Formula & Functional & Elastic stiffness coefficient c44 [GPa] & Poisson's ratio (Hill) & Longitudinal sound speed in the polycrystalline material [km/s] & Polycrystalline shear wave velocity [km/s] & θD from elastic constants [K] & measured \\
\hline
osbornite (TiN) & LDA & 177.8 & 0.228 & 10.35 & 6.146 & 970.7 & C44 = 170 GPa (cubic), Poisson's ratio = 0.22 (ceramic), longitudinal speed of sound = 9.4 km/s (Brillouin scattering), transverse speed of sound = 5.72 km/s (Brillouin scattering), Debye temperature = 636 K (B1, calorimetric, computed per mole of metal atoms only, low-temperature specific heat) \\